Calculated properties

GGA-PBEsol predicts that Al_Ge (5-fold site) in Ni2ZrGe2 [No. 129] (1-in-16 replacement) has a density of states within about 0.4 eV of the Fermi energy of 0.544 states/eV per atom.

GGA-PBEsol predicts that PtAuGa2 [No. 164] has a density of states within about 0.4 eV of the Fermi energy of 0.350 states/eV per atom.